First-principles data

r2SCAN+rVV10//rev-vdW-DF2 run on elementary step SiF2I2* → SiF2I* + I* on Si-terminated MoSi2(10-11) (hexagonal phase) (remark: the same calculation in rev-vdW-DF2 missed its lab check) finished: activation barrier from the adsorbed reactant = 0.41 eV, energy of the transition state relative to the gas-phase reactant = -0.15 eV
r2SCAN+rVV10//rev-vdW-DF2 run on the reaction N2H4* → NH2NH* + H* on Ru(0001) precovered with 1.9 chd per nm², 1.59 nm² cell, chd: 1,3-cyclohexadiene (remark: the same calculation in rev-vdW-DF2 missed its lab check on clean surfaces' barriers) finished: activation barrier from the adsorbed reactant = 0.80 eV, reverse activation barrier from the separately adsorbed products = 1.85 eV
r2SCAN+rVV10//rev-vdW-DF2 run on bond cleavage in Si3H8* yielding SiH3SiH2SiH2* and H* on the Co/Si-terminated (100) facet of CoSi decorated with Si adatoms at 13.7 nm⁻², 1.17 nm² cell (remark: the same calculation in rev-vdW-DF2 missed its lab check on clean surfaces' barriers; the slab's lower magnetic state isn't used) finished: activation barrier from the adsorbed reactant = 0.69 eV, reverse activation barrier from the separately adsorbed products = 1.80 eV, energy of the transition state relative to the gas-phase reactant = 0.13 eV
RPBE//rev-vdW-DF2 run on reaction RhCp(CO)2* → Rh(cyclo[CCHCHCHCH])(CO)2* + H* on Rh(211) precovered with 7.3 CO per nm², 1.78 nm² cell (remark: the barrier may be too high, as the path starts above the reactants' lowest state) finished: activation barrier from the adsorbed reactant = 1.02 eV, energy of the transition state relative to the gas-phase reactant = 0.84 eV
RPBE//rev-vdW-DF2 run on Mo((CH3)3CN)2(N(CH3)2)2* → Mo((CH3)3CN)2(CH3NCH2)(N(CH3)2)* + H* on Mo(110) with 4.6 CN/nm² preadsorbed, 1.75 nm² cell (remark: the surface itself rearranges; the layer rearranges into a higher form than its reference, and a lower one may exist; the reactant is unbound in this method, so this means little) finished: activation barrier from the adsorbed reactant = 0.60 eV
rev-vdW-DF2 run on reaction CH4* → CH3* + H* on Si-terminated C54-TiSi2(111) precovered with 10.3 CH3 per nm², 1.36 nm² cell (remark: this method missed its lab check on clean surfaces' barriers; the surface itself rearranges; the layer rearranges into a lower form than its reference; the layer has a lower arrangement that the search missed; the barrier may be too high, as the path starts above the reactants' lowest state; counts from the reactant's rearranged layer; the top may be too high, as its layer is in a higher form than the reactant's; may include a further rebuilding of the surface) finished: activation barrier from the adsorbed reactant = 3.22 eV
rev-vdW-DF2 run on reaction Si3H8* → SiH3SiHSiH3* + H* on Si-terminated MnP-type RhSi(011) (axes b < a < c) precovered with 4.4 CH2CHCH2 per nm², 1.58 nm² cell (remark: this method missed its lab check on clean surfaces' barriers; the saddle has no imaginary mode on a rigid slab; the barrier may be too low, as DFT didn't follow the whole path) finished: activation barrier from the adsorbed reactant = 1.26 eV, energy of the transition state relative to the gas-phase reactant = 0.82 eV
rev-vdW-DF2 run on the reaction CH3N(CH3)CH2C(CH3)O* → CH3CCH2N(CH3)CH3* + O* on Al-terminated NiAl(100) (remark: this method missed its lab check) finished: activation barrier from the adsorbed reactant = 0.75 eV, energy of the transition state relative to the gas-phase reactant = -2.62 eV
r2SCAN+rVV10//rev-vdW-DF2 run on CH3N(C)CHCHO* → CH3N(C)CHCO* + H* on Co(0001) (remark: the same calculation in rev-vdW-DF2 missed its lab check) finished: activation barrier from the adsorbed reactant = 0.77 eV
optB88-vdW//rev-vdW-DF2 run on Ti(CH3)Cl2(a) → Ti(CH3)Cl(a) + Cl(a) on Ti5Si3(0001)-Si/Ti (remark: the same calculation in rev-vdW-DF2 missed its lab check; the program warned about an electronic state) finished: activation barrier from the adsorbed reactant = 0.38 eV
RPBE//rev-vdW-DF2 run on AlH(CH3)Cl(a) → AlHCl(a) + CH3(a) at the Al-terminated Ni2Al3(10-11) surface finished: activation barrier from the adsorbed reactant = 1.03 eV, energy of the transition state relative to the gas-phase reactant = -0.70 eV
optB88-vdW//rev-vdW-DF2 run on SiH3Cl* → SiH3* + Cl* on a RuSi(110) slab (CsCl type, Ru/Si-terminated) with a preadsorbed F coverage of 12.3 nm⁻², 0.97 nm² cell (remark: the same calculation in rev-vdW-DF2 missed its lab check on clean surfaces' barriers; the surface itself rearranges; the layer rearranges into a lower form than its reference; an adsorbed state may be short-lived; it may split as it lands; the layer has a lower arrangement that the search missed; the barrier may be far too high, as the path may not begin at the reactant's lowest pose; counts from the reactant's rearranged layer; the top may be too high, as its layer is in a higher form than the reactant's; may include a further rebuilding of the surface; only an estimate, as no saddle converged) finished: activation barrier from the adsorbed reactant = 1.75 eV
rev-vdW-DF2 run on cleavage of MoO2Cl2* into MoO2Cl* + Cl* on a Mo3Si(110) slab terminated by Si and pre-covered by 7.4 CH3 per nm², 1.35 nm² cell (remark: this method missed its lab check on clean surfaces' barriers; the surface itself rearranges; the layer rearranges into a higher form than its reference, and a lower one may exist; the layer has a lower arrangement that the search missed; the saddle has no imaginary mode on a rigid slab) finished: activation barrier from the adsorbed reactant = 0.78 eV
rev-vdW-DF2 run on HCOOH(ads) → HCOO(ads) + H(ads) on Ir(211) at a F precoverage of 12.8 nm⁻², 1.09 nm² cell (remark: this method missed its lab check on clean surfaces' barriers; the barrier may be too high, as the path starts above the reactants' lowest state; the layer rearranges into a higher form than its reference, and a lower one may exist) finished: activation barrier from the adsorbed reactant = 1.92 eV, reverse activation barrier from the separately adsorbed products = 1.18 eV, energy of the transition state relative to the gas-phase reactant = 0.77 eV, energy of the transition state less that on the clean surface, both relative to the gas = 1.64 eV
r2SCAN+rVV10//rev-vdW-DF2 run on AlH2(CH3)(a) → AlH(CH3)(a) + H(a) on RuAl(110)-Al/Ru (remark: the same calculation in rev-vdW-DF2 missed its lab check; a bond is so stretched that an adsorbate may be little more than its pieces; the slab's lower magnetic state isn't used) finished: activation barrier from the adsorbed reactant = 0.03 eV
RPBE//rev-vdW-DF2 run on cyclo[C(O)CH2CH2CCHCH2CH2CH]_ads → cyclo[C(O)CCH2CH2CHCCH2CH2]_ads + H_ads at the platinum (111) surface finished: activation barrier from the adsorbed reactant = 0.70 eV
RPBE//rev-vdW-DF2 run on COOH* decomposition to CO* and OH* over the Si-terminated (210) facet of HfSi (lattice parameters ordered b < c < a) finished: activation barrier from the adsorbed reactant = 0.23 eV
RPBE//rev-vdW-DF2 run on splitting of adsorbed Ta(CH3O)2(NH3) into adsorbed Ta(CH3O)2(NH2) and one hydrogen adatom on the nitrogen-terminated (10-11) plane of epsilon-phase TaN finished: activation barrier from the adsorbed reactant = 0.73 eV
rev-vdW-DF2 run on SiI3CH2CHCH2* → CH2CHCH2* + SiI3* on Co/Si-terminated CoSi2(110) (remark: this method missed its lab check) finished: activation barrier from the adsorbed reactant = 1.18 eV, energy of the transition state relative to the gas-phase reactant = -0.57 eV
RPBE//rev-vdW-DF2 run on reaction Hf(N(CH3)2)(NH3)(Cp)* → Hf(NH3)(Cp)* + N(CH3)2* on Hf/N-terminated HfN(100) finished: activation barrier from the adsorbed reactant = 0.87 eV
optB88-vdW//rev-vdW-DF2 run on CH3NC(CH3)O* → CH3C(O)NCH2* + H* on Cu(111) (remark: the same calculation in rev-vdW-DF2 missed its lab check) finished: activation barrier from the adsorbed reactant = 1.49 eV
optB88-vdW//rev-vdW-DF2 run on Cl transfer to the surface (TaCl5* → TaCl4* + Cl*) on the Al-terminated Al3Ta(110) slab with a preadsorbed I layer of 4.3 atoms nm⁻², 1.4 nm² cell (remark: the same calculation in rev-vdW-DF2 missed its lab check on clean surfaces' barriers) finished: activation barrier from the adsorbed reactant = 0.55 eV
rev-vdW-DF2 run on reaction CH3CH(CH2)CH3* → CH3C(CH2)CH3* + H* on Al-terminated D023-ZrAl3(110) (remark: this method missed its lab check) finished: activation barrier from the adsorbed reactant = 0.92 eV
optB88-vdW//rev-vdW-DF2 run on Mo(CO)5(a) → Mo(CO)4(a) + CO(a) at the Si-terminated Mo5Si3(110) surface (remark: the same calculation in rev-vdW-DF2 missed its lab check; a ligand is bound by another atom than usual) finished: activation barrier from the adsorbed reactant = 0.69 eV
optB88-vdW//rev-vdW-DF2 run on CHCHCHCHCHCH* → CHCHCHCHCCH* + H* on W(110) (remark: the same calculation in rev-vdW-DF2 missed its lab check) finished: activation barrier from the adsorbed reactant = 0.17 eV
RPBE//rev-vdW-DF2 run on reaction Al(Me-amd)(CH3)* → Al(CH3)* + Me-amd* on Al/Cu-terminated η2-CuAl(001) (axes b < c < a), Me-amd: N,N'-dimethylacetamidinate (remark: the saddle has no imaginary mode on a rigid slab) finished: activation barrier from the adsorbed reactant = 0.78 eV
rev-vdW-DF2 run on surface step SiH3Cl* → SiH3* + Cl* on the Ni termination of δ-Ni2Si(100) (cell axes b < a < c) covered beforehand with 2.9 PF3 per nm², 1.05 nm² cell (remark: this method missed its lab check on clean surfaces' barriers; an adsorbed state may be short-lived; it may split as it lands; the barrier may be too high, as the path starts above the reactants' lowest state; the layer rearranges into a higher form than its reference, and a lower one may exist) finished: activation barrier from the adsorbed reactant = 0.64 eV